Computed values

- HgCs2GeSe4 (space group I-42m, No. 121): r2SCAN meta-GGA average ε_∞ 5.076, directionally averaged long-wavelength refractive index 2.253
- Nb2In (space group I4/mmm): PBEsol+SOC average volume per atom 18.8 Å^3/atom
- Al8CoNb2 (space group P4/mmm, No. 123): GGA-PBEsol average volume per atom 15.3 Å^3/atom
- BiPbAu (space group F-43m, No. 216), using the AuSnBi cell parameters: DFT-LDA N(E) within ~0.2 eV of E_F 0.384 states/eV per atom, mean carrier speed at the Fermi energy 8.490 10⁵ m/s
- CoPtO2 delafossite: r2SCAN meta-GGA average volume per atom 10.3 Å^3/atom
- Bi2S2Se (space group R-3m): rVV10 average electron effective mass 0.16 m₀
- AlHg2CuTe4 (space group I-4, No. 82): PET-MAD-S 1.6 (machine-learned potential) elastic modulus C44 25.61 GPa, ν_H 0.329, v_L (polycrystal) 3.232 km s⁻¹, aggregate shear-wave velocity V_S 1.631 km s⁻¹, elastic Debye temperature θ_D 172.9 K
- Ca2SrBaAs2O (space group I4mm, No. 107), using the BaSrCa2Sb2O cell parameters: HSE06 hybrid DFT (remark: without LO-TO splitting) highest phonon wavenumber at q = 0 (without LO–TO splitting) 312 cm-1
- CaSrRbO6I (space group R3, No. 146): HSE06 hybrid DFT (remark: doubtful: it includes the strain energy of another functional's geometry) mixing energy relative to RbSr2O6I and RbCa2O6I in the R-3 structure 9.855 meV per atom
- Zn3MgSi4As8 (space group P1, No. 1): mTASK average electron effective mass 0.33 m₀
- TaTiMg (space group P4/nmm, No. 129): r2SCAN meta-GGA cell length a 3.292 Å, unit-cell edge length c 10.65 Å, density 7.282 g cm⁻³, avg. NN distance r_NN 2.880 Å
- Sr4PBiO (space group I4mm, No. 107): MACE-MPA-0+D3(BJ) (machine-learned potential) Hill-averaged shear modulus G_H 25.37 GPa, Hill-averaged Young's modulus 63.74 GPa, elastic modulus C11 78.19 GPa, elastic modulus C12 34.39 GPa, elastic modulus C13 21.30 GPa, elastic modulus C33 82.56 GPa
- Zn3Se2Te (space group P3m1): PET-OMAD-S (machine-learned potential) elastic modulus C44 21.09 GPa, ν_H 0.302, v_L (polycrystal) 4.077 km s⁻¹, aggregate shear-wave velocity V_S 2.172 km s⁻¹, elastic Debye temperature θ_D 249.6 K
- GaAl2P3 (space group P3m1), at 2 GPa: DFT-LDA calculated minimum direct band gap 2.211 eV
- KGaH2 (space group Cmcm): PBEsol0 bulk elastic modulus 22 GPa
- In4NPAs2 (space group Amm2, No. 38): r2SCAN meta-GGA (remark: without LO-TO splitting) highest phonon wavenumber at q = 0 (without LO–TO splitting) 440 cm-1
- Al5Rh4Ru (space group P4/m, No. 83): mBEEF (remark: doubtful: it includes the strain energy of another functional's geometry) formation energy from the elements -1.25 eV/atom
- β-Li3Sb: HSE06+BSE binding energy E_b of the lowest-energy direct exciton 0.177 eV, optical gap (lowest bright exciton) 3.162 eV, index of refraction at 589 nm (excitons included) 3.884
- ScIn2AlN4 (space group R3m): evGW0@r2SCAN calculated minimum direct band gap 2.741 eV
- GeSiC (space group Imm2, No. 44), +3% uniaxial deformation along [100]: r2SCAN meta-GGA calculated energy band gap 0.00 eV
- LaTe2 (space group Pmmn, No. 59), using the LaSe2 cell parameters: HSE06 hybrid DFT calculated energy band gap 0.00 eV
- 1T-VSe2 (space group P-3m1), -1% uniaxial strain along [0001]: DFT-LDA calculated energy band gap 0.00 eV
- 3R-NbSe2, uniaxial ε_[11-20] = -1.5%, ε_⊥ = 0: r2SCAN meta-GGA N(E) within ~0.2 eV of E_F 0.890 states/eV per atom, mean carrier speed at the Fermi energy 2.421 10⁵ m/s
- Ba2Au2CoO2Se2 (space group I4/mmm), on the lattice of Ba2Ag2CoO2Se2: mBEEF magnetic moment per atom 0.29 μB/atom
- AlGaInBAsN3 (space group P1, No. 1): r2SCAN meta-GGA Hill-averaged shear modulus G_H 80.97 GPa, Hill-averaged Young's modulus 207.0 GPa, highest zone-center phonon frequency of the computed cell 797.6 cm-1, mixing energy relative to InGaAlBAs4 and InGaAlBN4 in the I-4 structure 230.8 meV per atom, ν_H 0.278, v_L (polycrystal) 6.882 km s⁻¹
- Li2NbAsO6 (space group R-3): HSE06 hybrid DFT calculated minimum direct band gap 4.842 eV
- PbCs2Cl6 (space group P-3m1, No. 164): GGA-PBEsol (remark: doubtful) hole effective mass m_h* harmonically averaged over directions 2.295 m₀
- IrPtCu2Al4 (space group Cmm2): mBEEF average volume per atom 13.3 Å^3/atom
- MgTiNi4 (space group F-43m), on the lattice of MgHfNi4: GGA-PBEsol bulk resistivity at room temperature 38.7 μΩ cm
- Al2SbBi (space group P-4m2): r2SCAN meta-GGA elastic modulus C33 77.55 GPa, elastic modulus C44 37.38 GPa, ν_H 0.256, v_L (polycrystal) 4.154 km s⁻¹, aggregate shear-wave velocity V_S 2.380 km s⁻¹, elastic Debye temperature θ_D 251.1 K
- MnIrRhSn (space group Pmmm): MS-B86bl (remark: not the ground state) magnetic moment per atom 1.14 μB/atom
- Ti3Mo3Sb2 (space group R32): PET-OMat-S (machine-learned potential) average volume per atom 16.9 Å^3/atom